Within r²SCAN, an ordered substitutional alloy with Ni occupying 1/16 of the Mo sites in molybdenum (Mo) (space group No. 229) (neutral Mo15Ni supercell, space group Pm-3m, uniaxial tension along [100], transverse stresses relaxed) is found to have a true stress at 12.5% elongation of 25.4 GPa, a true stress at 13.8% elongation of 24.7 GPa and a true stress at 15% elongation of 23.8 GPa.
Within PBEsol, the band of the O-H stretch of weakly hydrogen-bonded OH bonded to three La (the higher in wavenumber of 2 such; 2 modes per cell) at the reacting site after the step O-H* + HfCl4 → O-HfCl3* + HCl on hydroxylated h-La2O3(0001) slab carrying 10.0 OH groups per nm² (cell covering 1.2 square nanometres) (remark: such values missed their lab check in r2SCAN+rVV10; one of several forms of this termination; the product may have lower forms) is found to have an intensity-weighted average harmonic wavenumber of 3609 cm-1.